{"formula": "α-cristobalite SiO2(101) with 4.9 Q³ silanols/nm²", "case": "O atom (in Cl3H2HfO3Si; bonded to Si and Hf) of the adsorbed product of the step Si-O-H* + HfCl4 → Si-O-HfCl3* + HCl (earlier: SiCl4 binds at O-H and loses Cl as HCl, then H2O replaces the grafted group's Cl with OH, releasing HCl (three times)), coverage 0.61 per nm²", "xc": "r2SCAN+rVV10", "remark": "the product may have lower forms", "oxygen–silicon bond length [Å]": 1.63, "oxygen–hafnium bond length [Å]": 1.90, "z coordinate relative to the highest non-hydrogen atom of the slab without adsorbate [Å]": 1.9}